Simulation summary

Task: estimate the DFT (r2SCAN) result for an O atom (bonded to 3 In and 1 Zn; 3.10 Å from the defect) at an O vacancy with one H 3.7 Å away (charge -1; as H on metal; the missing O was bonded to 1 In, 1 Ga and 2 Zn; the metals nearest to the vacant site are Zn at 1.6 Å, In at 2.0 Å, In at 2.2 Å, Zn at 2.3 Å and Ga at 3.0 Å) in a-InGaZnO (In:Ga:Zn = 4:2:3) (remark: such values missed their lab check; a learned potential made the glass; it may ionize in a larger cell; metals trap two of the electrons, and in HSE06 such forms are almost never as stable as charge +1).
Answer: nuclear quadrupole coupling constant C_Q of ¹⁷O 2.73 MHz and asymmetry parameter of the nuclear quadrupole interaction 0.57

Task: estimate the RPBE//rev-vdW-DF2 result for NH3/Ru(10-15) with 1.8 EtCp nm⁻² preadsorbed (in-plane cell area 1.69 nm²) (remark: the same calculation in rev-vdW-DF2 missed its lab check on clean surfaces).
Answer: adsorption energy, with more negative values meaning stronger binding -0.27 eV

Q: What does r2SCAN on HSE06 geometries give for Al on In's site next to N on O's site in bixbyite In2O3 (space group Ia-3) (charge +2, spin 1/2, on the In site with 6 O at a mean 2.19 Å, about C1 symmetry, nucleus: In with 5 O at 2.16 to 2.19 Å and 1 N at 2.53 Å, 2.53 Å from the atom with the most spin) (remark: the isotropic part lacks core polarization)?
A: The Fermi contact hyperfine parameter a of ¹¹⁵In is -98.6 MHz and the ¹¹⁵In dipolar hyperfine coupling T (A∥ = A_iso + 2T) is -2.29 MHz.

Task: estimate the r2SCAN molecular dynamics result for one impact of a neutral 50 eV Ar atom on bare Si0.5Ge0.5(100), with buckled dimers (p(2×2)) (incident along the normal, on a line that passes 0.68 Å from Ge 4.4 Å below the top and 1.25 Å from Si 5.8 Å below the top, slab at 0 K, depths below the host's highest atom, negative above it) (remark: one trajectory, not a mean).
Answer: kinetic energy carried by the projectile 0.8 fs into the trajectory 50.04 eV, kinetic energy carried by the projectile 5 fs into the trajectory 50.00 eV, kinetic energy carried by the projectile 9.2 fs into the trajectory 49.74 eV, kinetic energy carried by the projectile 13.4 fs into the trajectory 48.90 eV, kinetic energy carried by the projectile 17.7 fs into the trajectory 47.20 eV and kinetic energy carried by the projectile 22 fs into the trajectory 45.24 eV

Task: estimate the PBEsol on HSE06 geometries result for a boron–gallium defect pair (B_Al–Ga_Al) in w-aluminum nitride (charge +1, spin 1/2, about C1 symmetry, nucleus: Al with 4 N at 1.86 to 1.88 Å, 1.88 Å from the atom with the most spin, the higher in isotropic coupling's size of 2 such) (remark: the sign means little, as η is near 1).
Answer: ²⁷Al C_Q -3.30 MHz

Task: estimate the r2SCAN+rVV10//rev-vdW-DF2 result for the reaction CO* → C* + O* on Mo(110) precovered with 10.7 F per nm² (1.12 nm² cell) (remark: the same calculation in rev-vdW-DF2 missed its lab check on clean surfaces' barriers; the layer rearranges into a higher form than its reference, and a lower one may exist; the layer has a lower arrangement that the search missed).
Answer: reaction barrier measured from the adsorbed reactant 1.05 eV

Task: estimate the RPBE on r2SCAN geometries result for a platinum-for-silicon substitution (Pt_Si) in zirconium disilicide (space group #63) (lowest of the nonequivalent sites, elemental-reference or zero-vacancy-energy bounds for the rich limits, equilibrium with other compounds disregarded) (remark: not checked against measurements).
Answer: solution energy of Pt under Zr-rich conditions, relative to bulk Pt -1.81 eV and solution energy of Pt under Si-rich conditions, relative to bulk Pt -0.98 eV

Task: estimate the r2SCAN+rVV10 result for a free-standing (010) slab of monoclinic (P21/c) HfO2 with 5 cation layers (adsorbate-free) (remark: not checked against measurements).
Answer: effective coordination number in cation layer 1 from the surface, averaged over both faces 5.3, effective coordination number in cation layer 2 from the surface, averaged over both faces 6.5 and effective coordination number in cation layer 3 from the surface, averaged over both faces 6.6

Task: estimate the PBEsol ΔSCF on r2SCAN+rVV10 geometries result for a Br atom (bonded to Hf; Br-Hf 2.50 Å; one of 2 alike) of intact adsorbed HfBr4 on OSiMe3- and OH-terminated amorphous SiO2 (2.1 and 2.1 per nm², respectively) (at a coverage of 0.69/nm²) (remark: its lab check passed, but had no case like this; one small patch, and a learned potential made the glass; the surface is metastable, as it has a lower form).
Answer: binding energy E_b of the bromine 3d5/2 level with respect to the vacuum level of the surface without adsorbates (calibrated to one measured line) 73.75 eV

Q: What does RPBE on rescaled r2SCAN geometries give for the Ir-C pair (Ir on Cu's site and interstitial C) in copper (space group #225) (108-atom host supercell) (remark: not checked against measurements)?
A: The E_b of the most stable configuration found (E_b > 0 for attraction) is 0.562 eV.

Q: What does ωB97M-V//ωB97X-D3(BJ) give for the gas-phase ligand scrambling SiH2Cl2 + SiH4 → 2 SiH3Cl?
A: The transmission coefficient κ (Eckart tunneling, highest TS, 100 °C) is 1, the transmission coefficient κ (Eckart tunneling, highest TS, 200 °C) is 1, the transmission coefficient κ (Eckart tunneling, highest TS, 300 °C) is 1 and the transmission coefficient κ (Eckart tunneling, highest TS, 400 °C) is 1.

Task: estimate the hybrid DFT (HSE06) result for oxygen in an interstitial position (O_i) in As1 Ge1 Se1 (space group #52) (remark: a lower state may be missing; the guest may have taken a host atom's site; this method missed its lab check).
Answer: (2+/0) defect level above the top of the valence band 0.37 eV and (2+/0) defect level below the bottom of the conduction band 1.92 eV